Calculated properties

According to HSE06 at r2SCAN's lattice, N on O's site next to interstitial H in alpha-quartz SiO2 (P3221) (charge 0, C1 symmetry, local vibrational mode: the highest of 3, mainly a stretch of N-H) has a harmonic wavenumber of 3540 cm⁻¹. According to LAK on r2SCAN geometries, an In atom (bonded to 5 O; 3.91 Å from the defect) at interstitial H (charge -1; as a hydroxyl; nearest metals Zn at 2.2 Å, Ga at 2.2 Å, Ga at 2.6 Å, Zn at 2.8 Å and In at 3.1 Å) in InGaZnO4 in the amorphous state (remark: such values missed their lab check, which had only other elements; a learned potential made the glass; metals trap two of the electrons, and in HSE06 such forms are almost never as stable as charge +1; includes a lasting rearrangement of the glass) has a nuclear quadrupole interaction constant C_Q(¹¹⁵In) of -193 MHz.